Simulation summary

## AcHBrCl (No. 160)
r²SCAN+rVV10 results
exfoliation energy: 11.5 meV/Å²
exfoliation energy: 45 meV/atom
layer step in vacuum level: 0.19 eV

## Pd₃Pt₂Ag (No. 123), (100)-oriented surface, outermost layer a half layer of Pt₂Ag, subsurface 3 Pd
r2SCAN results
tensile surface stress averaged over directions: 1.4 N/m

## niobium diarsenide (NbAs₂) (No. 12), (201̄)-oriented surface, outermost layer As, subsurface As and Nb
r2SCAN results
tensile surface stress averaged over directions: 0.8 N/m

## Ag2ZnSiS4 (Pc), Si vacancy, in the growth that favours it most
r²SCAN with HSE06 band edges results
remark: further charges may be stable
formation energy with Fermi level in mid gap: 2.29 eV

## β-gallium sesquioxide, diffusion of the Al_Ga-V_Ga complex, triply negative
r2SCAN results
remark: r2SCAN's barrier changed by -0.31 eV from the smaller supercell to the larger, so it may not be converged in the cell's size; this method missed its lab check
migration barrier (along [0 1 0]): 2.20 eV

## barium metatantalate (BaTa₂O₆) (No. 162), Fe replacing Ta, in the growth that favours it most
r²SCAN with HSE06 band edges results
formation energy with Fermi level in mid gap: 0.77 eV

## Ni0.746Co0.254 (Fm-3m), random alloy
r2SCAN results
mixing energy: 1.2 meV/atom
interaction parameter: 0.006 eV per shared site
net spin moment: 1.01 μB/atom
density: 9.24 g/cm³
volume above Vegard's law: -0.4 %

## 4H-SiC (P63mc), Al on Si's site next to a vacancy of Si
HSE06 results
remark: Al_Si–v_Si(0) can rearrange into a lower defect; Al_Si–v_Si can rearrange into a lower defect; shallow levels aren't counted
highest stable charge: 0 e